* Ta2MgO6 (space group R3, No. 146), temperature: 300: DFT (r2SCAN) lattice thermal conductivity along c at 300 K by the Boltzmann equation in r2SCAN 10.77 W/(m K)